Simulation summary

Calculations on the Ti5Si3C (10-11) surface (P63/mcm) with r2SCAN yield a surface energy γ of 2.29 J m⁻². With r2SCAN, we obtain for Li4CaP2 (R-3m) a calculated density of 1.86 g/cm3, an energy above the convex hull of competing phases of 4 meV/atom and an atomization energy per atom of 3.13 eV atom⁻¹. Calculations on a neutral Ag vacancy in SrAgP (P63/mmc) with r2SCAN yield a net magnetic moment of the vacancy supercell relative to the pristine supercell of 0.00 μB. Calculations on As2O5 (C2/c) (nonmagnetic calculation) with r2SCAN yield a calculated density of 4.79 g/cm3 and an atomization energy per atom of 3.98 eV atom⁻¹. In experiments on As2O5 (P212121), the cohesive energy is 4.32 eV per atom. In experiments on As2O5 (phase not stated), the density is 4.32 g/cm³ (amorphous powder). With r2SCAN+U, we obtain for the monoclinic KGdW2O8 (110) surface an E_ads(H) on an anion of 0.31 eV. Calculations on Pt2InSb (P-6m2) with r2SCAN+rVV10 yield a calculated density of 12.92 g/cm3, an energy above the convex hull of competing phases of -2 meV/atom, an atomization energy per atom of 4.98 eV atom⁻¹ and a total density of states (TDOS) at EF of 0.36 per eV per atom. With r2SCAN, we obtain for Cs2TeO4 (Pnma) an average volume per atom of 23.9 Å³ per atom. Calculations on Hg3BeS4 (I-42m) with r2SCAN+rVV10 yield an average volume per atom of 22.1 Å³ per atom. Calculations on Cu8Ga7SbO16 (Cm) (nonmagnetic calculation) with r2SCANh yield an average volume per atom of 11.3 Å³ per atom. Calculations on TiTe3 (P21/m) with vdW-DF3-opt2 yield a magnetic moment of 0.00 μB/atom. With HSEsol, we obtain for HgAu2SnTe2Se2 (C2) a theoretical energy gap of 0.17 eV. With r2SCAN+U, we obtain for UMoO5 (Pcca) a largest atomic magnetic moment of 0.90 μB, a magnetic polarization J of 0.00 T and an energy of the lowest non-ferromagnetic order relative to the ferromagnetic state of -6 meV per magnetic atom.